{"compound": "tetragonal silver aluminum ditelluride", "space_group": "I-42d", "method": "r2SCAN+rVV10", "hydrostatic charge constant (d_h) [pC/N]": 0.0, "highest piezoelectric charge constant in shear [pC/N]": 5.61, "largest squared coupling factor of the thickness-shear mode [%]": 0.9}
{"compound": "tetragonal Hf3Si2", "space_group": "P4/mbm", "system": "(111) facet", "method": "r2SCAN meta-GGA", "WF [eV]": 4.2}
{"compound": "Co2Si-type dinickel germanide", "method": "r2SCAN, from the Fermi surface", "direction-averaged plasma frequency [eV]": 4.16}
{"compound": "monoclinic Ga2Ti2O7", "space_group": "P21/c", "method": "r2SCAN meta-GGA", "mean atomic volume [Å³ per atom]": 13}
{"compound": "orthorhombic MgHg2S3", "space_group": "Imm2", "method": "r2SCAN meta-GGA", "electron-phonon coupling strength calculated with r2SCAN at a hole concentration of 0.1 per atom": 0.29, "logarithmic average frequency of the Eliashberg function α²F(ω) from r2SCAN with 0.1 doped holes per atom [meV]": 7.5, "T_c (anisotropic, r2SCAN, 0.1 holes/atom) [K]": 0.0, "r2SCAN-calculated critical temperature for superconductivity at a hole doping level of 0.1 per atom [K]": 0.0}
{"compound": "tetragonal Sc5CN4", "space_group": "I4/m", "method": "G0W0@r2SCAN", "G0W0 electron lifetime at 2 eV [fs]": 9.9, "electron IMFP at 2 eV (G0W0) [nm]": 7.8, "electron IMFP at 5 eV (G0W0) [nm]": 1.5, "τ_h at 2 eV (G₀W₀) [fs]": 3.8, "inelastic scattering length of holes at 2 eV in the G0W0 approximation [nm]": 0.7}
{"compound": "AgCd2GaTe4", "space_group": "Cm", "system": "temperature: 300, grain: 20, mass of: Te, mass: 79.0", "method": "Boltzmann equation in r2SCAN+rVV10, with Te's mass set to 79", "remark": "without scattering by electrons", "r2SCAN Boltzmann-transport lattice thermal conductivity κ_lat at room temperature, averaged over x, y and z, with the mass of one element artificially changed [W m⁻¹ K⁻¹]": 1.38, "phonon thermal conductivity κ_ph in the highest-κ direction at room temperature, from the Boltzmann equation with r2SCAN and a modified mass for one element [W m⁻¹ K⁻¹]": 1.58, "smallest principal component of the lattice thermal conductivity tensor at room temperature from the Boltzmann transport equation with r²SCAN and a modified mass for one element [W m⁻¹ K⁻¹]": 1.24, "lattice thermal conductivity anisotropy κ_max/κ_min at room temperature with one element's mass changed (BTE, r2SCAN)": 1.28, "direction-averaged κ_L at room temperature without isotope scattering (r2SCAN phonon BTE, modified atomic mass for one element) [W m⁻¹ K⁻¹]": 1.38, "r2SCAN phonon thermal conductivity in the a direction at room temperature from Boltzmann transport theory with one element's mass artificially altered [W m⁻¹ K⁻¹]": 1.31}
{"compound": "rhombohedral V3MoO6", "space_group": "R3", "method": "r2SCAN meta-GGA", "formation energy per atom [eV per atom]": -2.4}
{"compound": "alpha-ditantalum carbide", "space_group": "P-3m1", "method": "r2SCAN meta-GGA", "electrical resistivity of a square nanowire 8 nm wide at room temperature (r2SCAN) [μΩ·cm]": 38.4}
{"compound": "monoclinic Zr8O3N", "space_group": "P2/m", "system": "(021) facet", "method": "r2SCAN meta-GGA", "surface energy γ [J m-2]": 1.9}
{"compound": "rhombohedral Ba3W2O9", "space_group": "R-3c", "method": "HSE06 hybrid DFT", "calculated direct band gap [eV]": 5.08}
{"compound": "cubic Cr4SiS8", "space_group": "F-43m", "method": "r2SCAN+U", "fully quasiharmonic direction-averaged coefficient of linear thermal expansion at room temperature (r²SCAN+U) [ppm/K]": 9.4, "degree of cancellation of the positive thermal expansivity contribution by negative-γ phonon modes at room temperature (Hubbard-corrected r2SCAN) [%]": 0.00}
{"compound": "rhombohedral ordered Ga0.25Al1.75O3", "space_group": "R-3", "method": "the Bethe-Salpeter equation for an X-ray absorption spectrum (on r2SCAN's bands)", "remark": "at one of O's 4 sites", "BSE-calculated cross-section σ at the first peak of the oxygen K-edge NEXAFS spectrum [Mb]": 2.74}
{"compound": "trigonal NaAlPH", "space_group": "P3m1", "method": "r2SCAN+rVV10", "magnetization M [μ_B/atom]": 0.0}
{"compound": "HfMoP", "space_group": "P4/nmm", "method": "r2SCAN meta-GGA", "elastic shear modulus [GPa]": 82, "Young modulus [GPa]": 209}
{"compound": "pyrite-type MgTe2", "space_group": "Pa-3", "method": "r2SCAN+rVV10", "theoretical density [g cm⁻³]": 5.31, "formation energy ΔE_cp relative to the most competing phases [meV per atom]": -30, "atomisation energy per atom [eV per atom]": 2.99}
{"compound": "SrGa3Ge", "space_group": "I4mm", "method": "r2SCAN meta-GGA", "bulk modulus B_0 [GPa]": 57}
{"compound": "hexagonal Ta2Ni3Ga", "space_group": "P63/mmc", "system": "(11-20) facet", "method": "r2SCAN meta-GGA", "surface energy γ [J m-2]": 2.4}
{"compound": "Tb2O2Se", "space_group": "P-3m1", "method": "r2SCAN+rVV10", "remark": "4f moments left out", "magnetization M [μ_B/atom]": 0.0}
{"compound": "orthorhombic BaRhIn2", "space_group": "Cmcm", "method": "r2SCAN meta-GGA", "mean atomic volume [Å³ per atom]": 26}
{"compound": "cubic CaMo2O4", "space_group": "Fd-3m", "method": "r2SCAN+U with independent particles and r2SCAN+U's gap, at 589 nm", "birefringence Δn at 589 nm for a photon energy below the direct gap": 0.002, "sub-direct-gap refractive index n(589 nm)": 2.17}
{"compound": "trigonal Sr9Pb3O2", "space_group": "P-3m1", "system": "(01-12) facet", "method": "r2SCAN meta-GGA", "surface energy γ [J m-2]": 0.6}
{"compound": "rhombohedral magnesium orthotellurate", "space_group": "R-3", "method": "r2SCAN meta-GGA", "largest principal value of the r2SCAN BTE lattice thermal conductivity tensor at room temperature [W m⁻¹ K⁻¹]": 8.37}
{"compound": "hexagonal ScNbGaC", "space_group": "P-6m2", "method": "r2SCAN meta-GGA", "mean atomic volume [Å³ per atom]": 15}